Au1 Fe4 Zr1 [F4̄3m]
functional: DFT (PBEsol)
remark: doubtful: two programs disagree under PBEsol
bulk modulus K: 179 GPa